Simulation summary

Compound; Space group; Theory; Formation energy [eV/atom]
SrTeO3; P213; DFT-r2SCAN; -2.07
TaNSe; Pmmn; r2SCAN+rVV10; -1.09
Ti3In; Pm-3n; DFT-r2SCAN; -0.18
TiNbGaC; R-3m; DFT-r2SCAN; -0.68